Computed values

Crystal & System & Functional & Remark & Core-level Rh 3d5/2 binding energy (from the Fermi level, calibrated to one measured line) [eV] & Core-level Rh 3d5/2 binding-energy shift (relative to the substrate's own line) [eV] & Initial-state part of the Rh 3d5/2 shift (relative to the substrate's own line) [eV] & Final-state (screening) part of the Rh 3d5/2 shift (relative to the substrate's own line) [eV] \\
\hline
clean Rh(111) & surface Rh atom (bonded to 9 Rh, and to Si of the adsorbate; 0.1 Å above the adsorbate-free surface's top heavy atom; one of 3 alike) beside reacted SiCl2 (split into ClSi (on Rh) and Cl (on Rh)), adsorption density 1.01 nm⁻² & r2SCAN ΔSCF on r2SCAN+rVV10 geometries & its lab check passed, but had no case like this; other products may be lower & 306.95 & -0.27 & -0.47 & 0.20 \\